{"formula": "CdGe2", "sg": "R-3m", "xc": "r2SCAN+SOC", "D(E) averaged from about 0.4 eV below to about 0.4 eV above EF [states/eV per atom]": 0.292}
{"formula": "MoPdSe4", "sg": "P2_1/c", "xc": "BEEF-vdW", "D(E) averaged from about 0.4 eV below to about 0.4 eV above EF [states/eV per atom]": 0.641}
{"formula": "Sn2S2SeTe", "sg": "Pm", "xc": "vdW-DF3-opt1", "D(E) averaged from about 0.4 eV below to about 0.4 eV above EF [states/eV per atom]": 0.184}
{"formula": "Ti3Ta2NbMn3Ru3", "sg": "Cmm2", "xc": "DFT (r2SCAN)", "D(E) averaged from about 0.4 eV below to about 0.4 eV above EF [states/eV per atom]": 0.267}
{"formula": "Sc4Fe3Ru", "sg": "Im-3m", "xc": "DFT (PBEsol)", "D(E) averaged from about 0.4 eV below to about 0.4 eV above EF [states/eV per atom]": 1.303, "near-EF spin polarization [%]": -60.53, "shear modulus (VRH average) [GPa]": 43.67, "polycrystalline Young's modulus (Hill) [GPa]": 116.4, "ω_max(Γ) of the simulation cell [cm-1]": 279.8, "maximum site-projected spin moment [Bohr magnetons]": 1.126}
{"formula": "Fe3Zn", "sg": "Cmmm", "xc": "DFT (r2SCAN)", "D(E) averaged from about 0.4 eV below to about 0.4 eV above EF [states/eV per atom]": 0.727, "near-EF spin polarization [%]": -58.77, "maximum site-projected spin moment [Bohr magnetons]": 2.663}
{"formula": "MgMnPt2", "sg": "Pmmm", "case": "pressurized to 4.5 GPa", "xc": "hybrid DFT (HSE06)", "D(E) averaged from about 0.4 eV below to about 0.4 eV above EF [states/eV per atom]": 0.210, "maximum site-projected spin moment [Bohr magnetons]": 4.394}
{"formula": "CdSiAsN", "sg": "I212121", "xc": "DFT (LDA)", "D(E) averaged from about 0.4 eV below to about 0.4 eV above EF [states/eV per atom]": 0.086}
{"formula": "FeCo5Te6", "sg": "R-3", "xc": "hybrid DFT (HSE06)", "D(E) averaged from about 0.4 eV below to about 0.4 eV above EF [states/eV per atom]": 0.381}
{"formula": "Ni3InSn2", "sg": "Cmmm", "xc": "HISS", "D(E) averaged from about 0.4 eV below to about 0.4 eV above EF [states/eV per atom]": 0.220}
{"formula": "paramontroseite VO2", "case": "sheared by +3.6% between the [001] and [100] axes", "xc": "TPSS", "D(E) averaged from about 0.4 eV below to about 0.4 eV above EF [states/eV per atom]": 0.463, "near-EF spin polarization [%]": 97.22, "maximum site-projected spin moment [Bohr magnetons]": 1.043}
{"formula": "CoCuPt8", "sg": "Cmmm", "xc": "mTASK", "D(E) averaged from about 0.4 eV below to about 0.4 eV above EF [states/eV per atom]": 0.964, "near-EF spin polarization [%]": -30.42, "maximum site-projected spin moment [Bohr magnetons]": 2.525}